First-principles data

| Compound | Symmetry | Theory | Remark | Result |
|---|---|---|---|---|
| InAlB₂N₄ | I-42m | TASK | doubtful | hole mass (harmonic mean over directions) 0.627 m_e |
| Ba₃Al₄O₉ (barium aluminum oxide) | R-3m | mTASK | doubtful | hole mass (harmonic mean over directions) 1.150 m_e |
| NaScSSe | P3m1 | HSE06 | doubtful | hole mass (harmonic mean over directions) 0.460 m_e |
| AgCd2GaSe4 | I-42m | vdW-DF3-opt2 | - | hole mass (harmonic mean over directions) 0.119 m_e |
| Sc₂CF₂ | R-3m | mBJ | doubtful | hole mass (harmonic mean over directions) 1.516 m_e |
| Sb₄O₂S₂TeSe | Cm | HSE06+D3(BJ) | - | hole mass (harmonic mean over directions) 0.289 m_e; shear modulus (Hill average) 25.44 GPa; Young's modulus (Hill average) 61.30 GPa; highest zone-centre vibration of the computed cell 607.7 cm⁻¹; energy of mixing from Sb2OSSe and Sb2OSTe in the C2/m structure 3.308 meV/atom; Poisson's ratio (Hill average) 0.205 |
| SrCa2Te3 | P-3m1 | optB88-vdW | - | hole mass (harmonic mean over directions) 0.328 m_e |
| K₃LuNb₂O₈ (potassium lutetium niobium oxide) | P-3m1 | r²SCAN | doubtful | hole mass (harmonic mean over directions) 4.406 m_e |
| LaLuS₂F₂ | C2/m | r²SCAN-L | - | hole mass (harmonic mean over directions) 0.604 m_e |
| K3In2Br5 | I4/mmm | TASK | - | hole mass (harmonic mean over directions) 0.561 m_e |
| RbLiHfF₆ (rubidium lithium hafnium fluoride) | P312 | SCAN+rVV10 | doubtful | hole mass (harmonic mean over directions) 5.321 m_e |
| GaAlBP3 | P3m1 | TASK | - | hole mass (harmonic mean over directions) 0.278 m_e |
| AlGa3O4 | P1 | vdW-DF2 | - | hole mass (harmonic mean over directions) 0.603 m_e; energy of mixing from GaO and AlO in the Imm2 structure -35.88 meV/atom |
| SrZnSi₂N₄ | I-4 | MS1 | - | hole mass (harmonic mean over directions) 1.875 m_e |
| Na2SiP2 | Ibam | r²SCAN | - | hole mass (harmonic mean over directions) 1.177 m_e |
| Mg4ZnCdO6 | C2/m | PBEsol | - | hole mass (harmonic mean over directions) 1.018 m_e; shear modulus (Hill average) 84.36 GPa; Young's modulus (Hill average) 214.6 GPa; highest zone-centre vibration of the computed cell 603.0 cm⁻¹; energy of mixing from Mg2CdO3 and Mg2ZnO3 in the P-3m1 structure 17.88 meV/atom; Poisson's ratio (Hill average) 0.272 |
| K₂ThI₂Br₄ | C2/m | MS-B86bl | doubtful | hole mass (harmonic mean over directions) 0.970 m_e |
| MgCdSeTe | Cc | LDA | - | hole mass (harmonic mean over directions) 0.280 m_e |
| LaAuS2 | C2/m | PBEsol | - | hole mass (harmonic mean over directions) 0.866 m_e; shear modulus (Hill average) 10.18 GPa; Young's modulus (Hill average) 28.12 GPa; Poisson's ratio (Hill average) 0.382; longitudinal speed of sound in a polycrystal 2.949 km/s |
| ordered Sn₀.₂₅Si₀.₃₇₅Ge₀.₃₇₅ | Cm | r²SCAN | - | hole mass (harmonic mean over directions) 0.103 m_e; highest zone-centre vibration of the computed cell 462.9 cm⁻¹; energy of mixing from SnSi3 and SnGe3 in the Cm structure -6.433 meV/atom |
| Y₂TeH₄ | R-3m | r²SCAN-L | doubtful | hole mass (harmonic mean over directions) 0.451 m_e |
| Al2SeS | Cm | r²SCAN+rVV10 | - | hole mass (harmonic mean over directions) 0.508 m_e |
| Ga₂Al₂Sb₃As | Pmm2 | MN15-L | - | hole mass (harmonic mean over directions) 0.182 m_e |
| CdZn₃SiO₆ | R3m | r²SCAN+D3(BJ) | - | hole mass (harmonic mean over directions) 0.739 m_e |